First-principles data

| Formula | Symmetry | lab value | Method | Result |
|---|---|---|---|---|
| La2Zr2O5Se2 | I4/mmm | - | r²SCAN | Raman shift of the strongest line 478 cm^-1; percent area of the most intense Raman band 39; scattering efficiency of the strongest Raman line 400 ×10⁻⁹ per cm per sr; total Raman efficiency S$_{tot}$ 1000 ×10⁻⁹ per cm per sr; isotropic average of the electronic dielectric tensor 5.37 |
| O2 Si1 | I-43m | O2 Si1 (amorphous): electronic permittivity = 2.13 (293 K, square of refractive index) | r²SCAN | Raman shift of the strongest line 193 cm^-1; percent area of the most intense Raman band 51; scattering efficiency of the strongest Raman line 18 ×10⁻⁹ per cm per sr; total Raman efficiency S$_{tot}$ 36 ×10⁻⁹ per cm per sr; isotropic average of the electronic dielectric tensor 1.88 |
| Ga1 In1 S1 Te3 Zn1 | P1 | - | r2SCAN+rVV10 and r2SCAN | Raman shift of the strongest line 100 cm^-1; percent area of the most intense Raman band 31; scattering efficiency of the strongest Raman line 5700 ×10⁻⁹ per cm per sr; total Raman efficiency S$_{tot}$ 18000 ×10⁻⁹ per cm per sr; isotropic average of the electronic dielectric tensor 8.03 |
| B7 Mg1 | Imma | - | r²SCAN | Raman shift of the strongest line 503 cm^-1; percent area of the most intense Raman band 42; scattering efficiency of the strongest Raman line 4600 ×10⁻⁹ per cm per sr; total Raman efficiency S$_{tot}$ 11000 ×10⁻⁹ per cm per sr; isotropic average of the electronic dielectric tensor 8.61 |
| Ba1 Te3 | P-42$_1$m | - | r2SCAN+rVV10 and r2SCAN | Raman shift of the strongest line 144 cm^-1; percent area of the most intense Raman band 49; scattering efficiency of the strongest Raman line 86000 ×10⁻⁹ per cm per sr; total Raman efficiency S$_{tot}$ 170000 ×10⁻⁹ per cm per sr; isotropic average of the electronic dielectric tensor 11.25 |
| SrB2S4 | R-3 | - | r²SCAN | Raman shift of the strongest line 62 cm^-1; percent area of the most intense Raman band 34; scattering efficiency of the strongest Raman line 490 ×10⁻⁹ per cm per sr; total Raman efficiency S$_{tot}$ 1400 ×10⁻⁹ per cm per sr; isotropic average of the electronic dielectric tensor 4.20 |
| F6 Ge1 K2 | P6$_3$mc | - | r²SCAN | Raman shift of the strongest line 611 cm^-1; percent area of the most intense Raman band 64; scattering efficiency of the strongest Raman line 34 ×10⁻⁹ per cm per sr; total Raman efficiency S$_{tot}$ 53 ×10⁻⁹ per cm per sr; isotropic average of the electronic dielectric tensor 1.99 |
| Cu1 S1 Se1 Y1 | P3m1 | - | r²SCAN | Raman shift of the strongest line 85 cm^-1; percent area of the most intense Raman band 26; scattering efficiency of the strongest Raman line 1500 ×10⁻⁹ per cm per sr; total Raman efficiency S$_{tot}$ 5900 ×10⁻⁹ per cm per sr; isotropic average of the electronic dielectric tensor 8.09 |
| Cd2 Mg1 S1 Se2 | Cmc2$_1$ | - | r2SCAN+rVV10 and r2SCAN | Raman shift of the strongest line 148 cm^-1; percent area of the most intense Raman band 18; scattering efficiency of the strongest Raman line 69 ×10⁻⁹ per cm per sr; total Raman efficiency S$_{tot}$ 370 ×10⁻⁹ per cm per sr; isotropic average of the electronic dielectric tensor 5.25 |
| Ba2MoO5 | P1 | - | r²SCAN | Raman shift of the strongest line 152 cm^-1; percent area of the most intense Raman band 13; scattering efficiency of the strongest Raman line 150 ×10⁻⁹ per cm per sr; total Raman efficiency S$_{tot}$ 1200 ×10⁻⁹ per cm per sr; isotropic average of the electronic dielectric tensor 3.33 |
| Ga1 Mg2 N4 Sb1 | Pmn2$_1$ | - | r²SCAN | Raman shift of the strongest line 656 cm^-1; percent area of the most intense Raman band 25; scattering efficiency of the strongest Raman line 280 ×10⁻⁹ per cm per sr; total Raman efficiency S$_{tot}$ 1100 ×10⁻⁹ per cm per sr; isotropic average of the electronic dielectric tensor 5.14 |
| 4H-CdBr$_2$ | - | - | r2SCAN+rVV10 and r2SCAN | Raman shift of the strongest line 149 cm^-1; percent area of the most intense Raman band 76; scattering efficiency of the strongest Raman line 590 ×10⁻⁹ per cm per sr; total Raman efficiency S$_{tot}$ 770 ×10⁻⁹ per cm per sr; isotropic average of the electronic dielectric tensor 3.85 |
| Cd1 Mg2 Te5 Zn2 | I-4m2 | - | r2SCAN+rVV10 and r2SCAN | Raman shift of the strongest line 70 cm^-1; percent area of the most intense Raman band 44; scattering efficiency of the strongest Raman line 72 ×10⁻⁹ per cm per sr; total Raman efficiency S$_{tot}$ 160 ×10⁻⁹ per cm per sr; isotropic average of the electronic dielectric tensor 6.47 |
| Au1 Bi1 S2 | R-3m | - | r2SCAN+rVV10 and r2SCAN | Raman shift of the strongest line 398 cm^-1; percent area of the most intense Raman band 99; scattering efficiency of the strongest Raman line 5700 ×10⁻⁹ per cm per sr; total Raman efficiency S$_{tot}$ 5800 ×10⁻⁹ per cm per sr; isotropic average of the electronic dielectric tensor 8.83 |
| Ag1 Al4 Ga1 S8 | P-42m | - | r²SCAN | Raman shift of the strongest line 286 cm^-1; percent area of the most intense Raman band 31; scattering efficiency of the strongest Raman line 550 ×10⁻⁹ per cm per sr; total Raman efficiency S$_{tot}$ 1800 ×10⁻⁹ per cm per sr; isotropic average of the electronic dielectric tensor 4.87 |
| Ba1 S4 Si1 Sr1 | P2$_1$/m | - | r2SCAN+rVV10 and r2SCAN | Raman shift of the strongest line 408 cm^-1; percent area of the most intense Raman band 35; scattering efficiency of the strongest Raman line 320 ×10⁻⁹ per cm per sr; total Raman efficiency S$_{tot}$ 910 ×10⁻⁹ per cm per sr; isotropic average of the electronic dielectric tensor 4.46 |
| Ca1 Sr1 Te2 | R-3m | - | r2SCAN+rVV10 and r2SCAN | Raman shift of the strongest line 113 cm^-1; percent area of the most intense Raman band 76; scattering efficiency of the strongest Raman line 15 ×10⁻⁹ per cm per sr; total Raman efficiency S$_{tot}$ 19 ×10⁻⁹ per cm per sr; isotropic average of the electronic dielectric tensor 5.65 |
| Ba1 Ga1 O7 Sc1 Zn3 | P6$_3$mc | - | r²SCAN | Raman shift of the strongest line 659 cm^-1; percent area of the most intense Raman band 20; scattering efficiency of the strongest Raman line 36 ×10⁻⁹ per cm per sr; total Raman efficiency S$_{tot}$ 180 ×10⁻⁹ per cm per sr; isotropic average of the electronic dielectric tensor 3.93 |
| Al1 O6 Sc3 | R-3 | - | r²SCAN | Raman shift of the strongest line 356 cm^-1; percent area of the most intense Raman band 16; scattering efficiency of the strongest Raman line 55 ×10⁻⁹ per cm per sr; total Raman efficiency S$_{tot}$ 340 ×10⁻⁹ per cm per sr; isotropic average of the electronic dielectric tensor 4.01 |
| Mg3 Se4 Zn1 | P-43m | - | r2SCAN+rVV10 and r2SCAN | Raman shift of the strongest line 77 cm^-1; percent area of the most intense Raman band 55; scattering efficiency of the strongest Raman line 34 ×10⁻⁹ per cm per sr; total Raman efficiency S$_{tot}$ 61 ×10⁻⁹ per cm per sr; isotropic average of the electronic dielectric tensor 4.70 |
| Ag1 Al1 Ge1 Se4 | I-4 | - | r2SCAN+rVV10 and r2SCAN | Raman shift of the strongest line 178 cm^-1; percent area of the most intense Raman band 24; scattering efficiency of the strongest Raman line 3900 ×10⁻⁹ per cm per sr; total Raman efficiency S$_{tot}$ 16000 ×10⁻⁹ per cm per sr; isotropic average of the electronic dielectric tensor 7.11 |
| B6 O16 Si2 Sr3 | P-1 | - | r²SCAN | Raman shift of the strongest line 217 cm^-1; percent area of the most intense Raman band 9; scattering efficiency of the strongest Raman line 7.7 ×10⁻⁹ per cm per sr; total Raman efficiency S$_{tot}$ 82 ×10⁻⁹ per cm per sr; isotropic average of the electronic dielectric tensor 2.81 |
| Ba1 O9 Si4 | P-6c2 | - | r²SCAN | Raman shift of the strongest line 583 cm^-1; percent area of the most intense Raman band 21; scattering efficiency of the strongest Raman line 15 ×10⁻⁹ per cm per sr; total Raman efficiency S$_{tot}$ 68 ×10⁻⁹ per cm per sr; isotropic average of the electronic dielectric tensor 2.75 |
| CoSn-type NiIn | - | - | r²SCAN | Raman shift of the strongest line 144 cm^-1 |
| orthorhombic Bi$_2$SiO$_5$ | Cmc2$_1$ | - | r²SCAN | Raman shift of the strongest line 99 cm^-1; percent area of the most intense Raman band 22; scattering efficiency of the strongest Raman line 180 ×10⁻⁹ per cm per sr; total Raman efficiency S$_{tot}$ 820 ×10⁻⁹ per cm per sr; isotropic average of the electronic dielectric tensor 4.55 |
| Al2 O7 Sb2 Sr1 | R32 | - | r²SCAN | Raman shift of the strongest line 436 cm^-1; percent area of the most intense Raman band 21; scattering efficiency of the strongest Raman line 110 ×10⁻⁹ per cm per sr; total Raman efficiency S$_{tot}$ 520 ×10⁻⁹ per cm per sr; isotropic average of the electronic dielectric tensor 3.30 |
| half-Heusler LiZnN | - | - | r²SCAN | Raman shift of the strongest line 482 cm^-1; percent area of the most intense Raman band 87; scattering efficiency of the strongest Raman line 1300 ×10⁻⁹ per cm per sr; total Raman efficiency S$_{tot}$ 1400 ×10⁻⁹ per cm per sr; isotropic average of the electronic dielectric tensor 6.44 |
| Al2 B2 F2 O6 Sn1 | I4$_1$/amd | - | r²SCAN | Raman shift of the strongest line 112 cm^-1; percent area of the most intense Raman band 29; scattering efficiency of the strongest Raman line 36 ×10⁻⁹ per cm per sr; total Raman efficiency S$_{tot}$ 120 ×10⁻⁹ per cm per sr; isotropic average of the electronic dielectric tensor 2.44 |
| N1 O4 Y1 | Pcca | - | r2SCAN+rVV10 and r2SCAN | Raman shift of the strongest line 1064 cm^-1; percent area of the most intense Raman band 23; scattering efficiency of the strongest Raman line 160 ×10⁻⁹ per cm per sr; total Raman efficiency S$_{tot}$ 680 ×10⁻⁹ per cm per sr; isotropic average of the electronic dielectric tensor 3.32 |
| zinc-blende GaP | F-43m | electronic permittivity = 9.08 | r²SCAN | Raman shift of the strongest line 360 cm^-1; percent area of the most intense Raman band 100; scattering efficiency of the strongest Raman line 610 ×10⁻⁹ per cm per sr; total Raman efficiency S$_{tot}$ 610 ×10⁻⁹ per cm per sr; isotropic average of the electronic dielectric tensor 9.36 |
| B2 O4 Pd1 | I-42d | - | r²SCAN | Raman shift of the strongest line 605 cm^-1; percent area of the most intense Raman band 16; scattering efficiency of the strongest Raman line 280 ×10⁻⁹ per cm per sr; total Raman efficiency S$_{tot}$ 1800 ×10⁻⁹ per cm per sr; isotropic average of the electronic dielectric tensor 4.16 |
| SrCaTeSe | R3m | - | r2SCAN+rVV10 and r2SCAN | Raman shift of the strongest line 211 cm^-1; percent area of the most intense Raman band 51; scattering efficiency of the strongest Raman line 30 ×10⁻⁹ per cm per sr; total Raman efficiency S$_{tot}$ 60 ×10⁻⁹ per cm per sr; isotropic average of the electronic dielectric tensor 5.35 |